DFT results

- calcium beryllium nitride (CaBe<sub>2</sub>N<sub>2</sub>) (space group I4/mcm, #140): HSE06 calculated band gap E<sub>g</sub> 3.7 eV
- AgCu₂AsTe₄ (space group I4̄2m): HSE06 calculated band gap E<sub>g</sub> 0.0 eV
- CdAlSbSe (space group I212121): DD-RSH-CAM with spin-orbit coupling calculated band gap E<sub>g</sub> 1.3 eV
- AlAsGa<sub>2</sub>Te<sub>3</sub> (space group Cm, #8): HSE06 calculated band gap E<sub>g</sub> 0.8 eV
- cobalt tin fluoride (CoSnF<sub>6</sub>) (space group R-3, #148): HSE06 calculated band gap E<sub>g</sub> 4.1 eV
- barium praseodymium gallium selenide (Ba<sub>2</sub>PrGaSe<sub>5</sub>) (space group Cmc2<sub>1</sub>, #36): r²SCAN+rVV10 (remark: 4f levels left out) calculated band gap E<sub>g</sub> 1.2 eV
- Ca2Pt3Sb4 (space group I4/mmm): r2SCAN calculated band gap E<sub>g</sub> 0.0 eV
- zinc aluminum telluride (Zn<sub>3</sub>Al<sub>2</sub>Te<sub>6</sub>) (space group R3, #146): HSEsol calculated band gap E<sub>g</sub> 2.5 eV
- magnesium chromium selenide (MgCr<sub>2</sub>Se<sub>4</sub>) (space group C2/m, #12): r2SCAN calculated band gap E<sub>g</sub> 0.8 eV
- scandium oxide (ScO<sub>2</sub>) (space group C2/m, #12): an optimally tuned hybrid calculated band gap E<sub>g</sub> 6.0 eV
- GeO<sub>4</sub>Zr (space group I4<sub>1</sub>/a, #88): G0W0 with spin-orbit coupling calculated band gap E<sub>g</sub> 6.3 eV
- intermetallic SrNiRh (space group Imma, #74): r2SCAN calculated band gap E<sub>g</sub> 0.0 eV
- magnesium cadmium zinc selenide (Mg<sub>2</sub>CdZn<sub>2</sub>Se<sub>5</sub>) (space group C2, #5): HSE06 calculated band gap E<sub>g</sub> 2.7 eV
- lutetium molybdenum oxide (LuMoO<sub>4</sub>) (space group C2/c, #15): HSE06 calculated band gap E<sub>g</sub> 1.5 eV
- CsN<sub>2</sub>P (space group Cmce, #64): r2SCAN calculated band gap E<sub>g</sub> 3.3 eV
- Se<sub>2</sub>Te (space group C2, #5): r²SCAN+rVV10 calculated band gap E<sub>g</sub> 0.8 eV